Simulation summary

| Compound | System | Functional | Remark | BE(Hf 4f7/2) relative to E_vac of the surface prior to adsorption (single-line experimental calibration) [eV] |
|---|---|---|---|---|
| hydroxylated m-HfO₂(001) at a bridging OH coverage of 7.6 nm⁻² | surface Hf atom (bonded to 5 O, and to F of the adsorbate; 1.2 Å below the adsorbate-free surface's top heavy atom) beside reacted XeF2 (split into Xe (with no bond to the surface) and 2 × F (on Hf)), surface coverage 0.95 nm⁻² | HSE06 ΔSCF on r2SCAN+rVV10 geometries | its lab check passed, but had no case like this; its calibration, in a metal, may not carry over; other products may be lower; less sure for a transition metal in a compound | 21.89 |